| Crystal | Symmetry | Functional | Average distance from the Ta site to its 3 nearest neighbors [angstrom] |
|---|---|---|---|
| TaMo3N2 | #12 | LDA | 2.127 |